compound	space group	system	functional	atomic volume [Å3/atom]
rhombohedral Cs₄ZrSnI₁₂	R3̄m, rhombohedral	(112̄0) biaxial strain, ε = +2.25%	PET-MAD-S 1.6+D3(BJ) (machine-learned potential)	44.4
cubic Li₂AgSbBr₆	Fm3̄m, cubic	-	PBEsol	32.7
orthorhombic Pb₃ZrTi₂O₉	Pmm2, orthorhombic	-	LDA	12.9
trigonal HfSnC₂	P3m1, trigonal	-	PET-OMat-S (machine-learned potential)	16.2